Simulation summary

Au₃Ag₂Sn in C2/m, keeping the Au₃In₂Sn lattice by LAK (remark: doubtful) => electronic DOS in a window of about ±0.2 eV centered on the Fermi energy 0.254 states/eV per atom
ordered Hf₀.₅Zr₀.₅N in P4/mmm, (001) biaxial strain, ε = +0.8% by PBEsol => electronic DOS in a window of about ±0.2 eV centered on the Fermi energy 0.312 states/eV per atom, mean Fermi velocity ⟨v_F⟩ 10.03 10⁵ m/s, strain energy per atom 2.644 meV per atom, avg. in-plane stress (+ = tension) 5.003 GPa
Li₂PdIn in F4̄3m, under uniaxial strain of +2.25% in the [111] direction by rSCAN => electronic DOS in a window of about ±0.2 eV centered on the Fermi energy 0.351 states/eV per atom, mean Fermi velocity ⟨v_F⟩ 9.357 10⁵ m/s
ZrSnSe4, sheet by r2SCAN => electronic DOS in a window of about ±0.2 eV centered on the Fermi energy 0.152 states/eV per atom
Mn₃Ir in P6₃/mmc, under uniaxial strain of -0.75% in the [11̄00] direction by optB88-vdW => electronic DOS in a window of about ±0.2 eV centered on the Fermi energy 1.098 states/eV per atom
NiBNP in P6̄m2, keeping the FeBNP lattice by LDA => electronic DOS in a window of about ±0.2 eV centered on the Fermi energy 0.810 states/eV per atom, mean Fermi velocity ⟨v_F⟩ 2.731 10⁵ m/s, largest single-site spin moment (m_max) 0.000 Bohr magnetons
Sr₂NbTiO₆ in P4/mmm, +4.5% biaxial (100) strain at constant perpendicular cell length by rev-vdW-DF2 => electronic DOS in a window of about ±0.2 eV centered on the Fermi energy 0.230 states/eV per atom, strain energy per atom 61.05 meV per atom, avg. in-plane stress (+ = tension) 15.00 GPa
TiMoN₂ in P6̄m2, +2% biaxial (0001) strain at constant perpendicular cell length by PBE => electronic DOS in a window of about ±0.2 eV centered on the Fermi energy 0.372 states/eV per atom, mean Fermi velocity ⟨v_F⟩ 1.969 10⁵ m/s
NiSb₂ in Pnnm, (001) biaxial strain, ε = -2.4% by PBEsol => electronic DOS in a window of about ±0.2 eV centered on the Fermi energy 0.404 states/eV per atom
Ge3SiC2 in P3m1, at 0.5 GPa by RPBE => electronic DOS in a window of about ±0.2 eV centered on the Fermi energy 0.279 states/eV per atom
Y₂Sc₂BN₅ in I4/mmm by PBE => electronic DOS in a window of about ±0.2 eV centered on the Fermi energy 0.049 states/eV per atom
PdSe in P6₃mc by PBEsol => electronic DOS in a window of about ±0.2 eV centered on the Fermi energy 0.847 states/eV per atom, mean Fermi velocity ⟨v_F⟩ 4.667 10⁵ m/s, total energy with respect to the P42/m structure 246.0 meV per atom